DFT results

crystal	space group	theory	remark	result
monoclinic Mo1 O6 Tl2	C2/c, no. 15	r2SCAN	no self-trapped carrier was found	electron self-trapping energy 0.00 eV
monoclinic lithium zirconium oxide	C2/m, no. 12	r2SCAN	-	electron self-trapping energy 0.66 eV; depth of the self-trapped electron's level 2.10 eV; depth of the level of an electron self-trapped on Zr 2.10 eV
rhombohedral Ba7 O24 Pb6 Sr1 Ti2	R3, no. 146	r2SCAN	no self-trapped carrier was found	electron self-trapping energy 0.00 eV
trigonal F9 K5 O6 Ti4	P$\bar{3}$m1, no. 164	r2SCAN	-	electron self-trapping energy 0.58 eV; depth of the self-trapped electron's level 1.51 eV; self-trapping energy of an electron on a metal or metalloid 0.58 eV
monoclinic Al2 Mg1 O24 Si10	Cm, no. 8	r2SCAN	-	electron self-trapping energy 0.71 eV; depth of the self-trapped electron's level 2.20 eV; depth of the level of an electron self-trapped on Mg 2.20 eV
LiTaMoO6	P-421m	r2SCAN	-	electron self-trapping energy 0.57 eV; depth of the self-trapped electron's level 1.41 eV; self-trapping energy of an electron on a metal or metalloid 0.57 eV